Computed values

[r²SCAN] tetragonal Pt3RhCu2Al6 intermetallic in I4mm, no. 107: cell parameter a = 4.335 Å, cell length c = 17.58 Å, ρ = 9.824 g/cm³, nearest-neighbor distance averaged over all atoms = 2.591 Å, shortest bond length from Rh to its first coordination sphere = 2.601 Å, distance from Rh to its farthest first-shell neighbor = 3.065 Å
[r²SCAN] orthorhombic InBiO4 (indium bismuth oxide) in Cmmm, no. 65: cell parameter a = 6.795 Å, lattice parameter b = 7.052 Å, cell length c = 3.346 Å, ρ = 8.032 g/cm³, nearest-neighbor distance averaged over all atoms = 2.102 Å, shortest bond length from O to its first coordination sphere = 2.059 Å
[r²SCAN] monoclinic Pb5SnS2Te4 in Pm, no. 6, -2.4% isotropic strain within the (100) plane: cell parameter a = 7.960 Å, lattice parameter b = 4.370 Å, cell length c = 10.87 Å, ρ = 7.595 g/cm³, nearest-neighbor distance averaged over all atoms = 2.981 Å, shortest bond length from Pb to its first coordination sphere = 2.875 Å
[r²SCAN] tetragonal Ga4N2PAs in I-42m, no. 121: cell parameter a = 5.044 Å, cell length c = 10.02 Å, ρ = 5.379 g/cm³, nearest-neighbor distance averaged over all atoms = 2.120 Å, mean Ga–neighbor distance (4 nearest neighbors) = 2.188 Å
[r²SCAN] tetragonal LaRh2PtB (lanthanum rhodium platinum boride) in P4/mmm, no. 123: cell parameter a = 4.319 Å, cell length c = 4.254 Å, ρ = 11.52 g/cm³, nearest-neighbor distance averaged over all atoms = 2.321 Å
[r²SCAN] orthorhombic Sr2Mg2PdPtSi4 in C222, no. 21, +2.25% isotropic strain within the (100) plane: cell parameter a = 5.933 Å, lattice parameter b = 11.05 Å, cell length c = 6.149 Å, ρ = 5.252 g/cm³, nearest-neighbor distance averaged over all atoms = 2.666 Å, shortest bond length from Mg to its first coordination sphere = 2.625 Å
[r²SCAN] YGe3 in Cmcm, -1% uniaxial strain along [010]: cell parameter a = 4.032 Å, lattice parameter b = 20.89 Å, cell length c = 3.905 Å, ρ = 6.194 g/cm³, nearest-neighbor distance averaged over all atoms = 2.602 Å, shortest bond length from Y to its first coordination sphere = 2.963 Å
[HSE] orthorhombic Cd3S2Se in Immm, no. 71, under 1.5 GPa pressure: cell parameter a = 3.884 Å, lattice parameter b = 5.504 Å, cell length c = 11.66 Å, ρ = 6.398 g/cm³, nearest-neighbor distance averaged over all atoms = 2.708 Å, shortest bond length from Cd to its first coordination sphere = 2.688 Å